According to a mean-field microkinetic model on optB88-vdW//rev-vdW-DF2 (worse than guessing on published processes), the IrCp(CO)2/HCOOH thermal ALD process for Ir on Ir(100) (doses: 10 Pa for 2 s then 100 Pa for 10 s, with 5 s purges) (remark: this model missed its lab check; the precursor already loosens a ligand as it lands; the model has no sink for the precursor's carbon, so any that stays limits growth; self-limited growth, with solid C favoured) has a net Ir deposition per ALD cycle at 400 °C of 4.2 atoms/nm².